{"compound": "cubic yttrium hexaboride (YB6)", "space_group": "Pm-3m, #221", "system": "point defect Cd_Y, 1 of 8 replaced", "method": "r2SCAN meta-GGA", "substitutional energy [eV]": 4.72}